According to r2SCAN, the (O_i–H_i) defect complex in HfZrO4 (Pc) (polar orthorhombic phase, alternating Hf/Zr (001) layers, charge state -1, O site coordinated by 2 Hf (2.04–2.14 Å) and 1 Zr (2.17 Å)) (remark: such values missed their lab check, which had only other elements) has an initial-state Hf 4f BE shift vs. pristine bulk (one atom, 1.8 Å from defect center) of -0.24 eV, an initial-state Zr 3d BE shift vs. pristine bulk (one atom, 2.2 Å from defect center) of 0.09 eV, an initial-state Hf 4f BE shift vs. pristine bulk (one atom, 2.7 Å from defect center) of -0.18 eV, an initial-state Zr 3d BE shift vs. pristine bulk (one atom, 2.9 Å from defect center) of -0.15 eV, an initial-state Zr 3d BE shift vs. pristine bulk (one atom, 3.8 Å from defect center) of -0.25 eV and an initial-state Hf 4f BE shift vs. pristine bulk (one atom, 4.3 Å from defect center) of -0.42 eV. At the r2SCAN level, the point defect Ni_i in monoclinic HfO2 (P2_1/c) (charge state 0) (remark: such values missed their lab check, which had only other elements; the frozen core may make Hf's shifts 10 to 20% too large) shows an initial-state Hf 4f BE shift vs. pristine bulk (one atom, 4.8 Å from defect center) of -0.18 eV.